Calculated properties

When a (001)-oriented surface of Cr1 Ga1 Ni1 O4 (space group P4<sub>1</sub>22) is calculated with r2SCAN+U, the ionisation energy is 4.95 eV.
We ran DFT (r2SCAN) on a (001)-oriented surface of ordered CdSnSb<sub>0.5</sub>P<sub>1.5</sub> (space group C2) and found that its ionisation energy is 4.73 eV.
When the (10-1) surface of Sr2SiS4 (space group P21) is calculated with r2SCAN+rVV10, the ionisation energy is 4.73 eV.
When a (011)-oriented surface of La1 Mo1 O4 (space group P2<sub>1</sub>/c) is calculated with DFT (r2SCAN), the ionisation energy is 4.38 eV.
When a (100)-oriented surface of Li2 O4 Te1 (space group P4<sub>1</sub>22) is calculated with DFT (r2SCAN), the ionisation energy is 6.65 eV.
We ran DFT (r2SCAN) on a (010)-oriented surface of Cu1 Hf1 K1 S3 (space group Cmcm) and found that its ionisation energy is 1.99 eV.
We ran r2SCAN+rVV10 on a (01-11)-oriented surface of Ho2 O2 S1 (space group P-3m1) (remark: 4f levels left out) and found that its ionisation energy is 5.48 eV.
Experimentally, Zn2SnO4 (Fd-3m) has an ionisation energy of 7.94 eV. We ran DFT (r2SCAN) on a (101)-oriented surface of inverse spinel Zn<sub>2</sub>SnO<sub>4</sub> (space group Imma) and found that its ionisation energy is 5.13 eV.
We ran DFT (r2SCAN) on a (11-20)-oriented surface of Be3 Cd1 S4 (space group R3m) and found that its ionisation energy is 6.00 eV.
We ran DFT (r2SCAN) on the (001) surface of Cu2MgSiTe4 (space group I-42m) and found that its ionisation energy is 4.85 eV.
When a (11-20)-oriented surface of Ba2 Cr1 Nb1 O6 (space group P6<sub>3</sub>/mmc) is calculated with r2SCAN+U, the ionisation energy is 5.07 eV.
We ran DFT (r2SCAN) on a (010)-oriented surface of Mg3 Mo1 N4 (space group Pmn2<sub>1</sub>) and found that its ionisation energy is 4.78 eV.
We ran DFT (r2SCAN) on a (102)-oriented surface of Ca1 F1 Mn1 P1 (space group P4/nmm) and found that its ionisation energy is 3.46 eV.
When the (111) surface of Ca2PbO4 (space group Pbam) is calculated with DFT (r2SCAN), the ionisation energy is 5.35 eV.
When a (0001)-oriented surface of Bi2 Sn1 Te4 (space group R-3m) is calculated with r2SCAN+rVV10, the ionisation energy is 5.25 eV.
When a (110)-oriented surface of Al2 In1 P3 (space group Cmc2<sub>1</sub>) is calculated with DFT (r2SCAN), the ionisation energy is 5.80 eV.